| Compound | Space group | Method | Mean interatomic distance between indium and its 14 nearest neighbouring atoms [Å] | Mean interatomic distance between gallium and its 14 nearest neighbouring atoms [Å] |
|---|---|---|---|---|
| V$_{10}$InGa | C2/m, no. 12 | r²SCAN | 2.848 | 2.829 |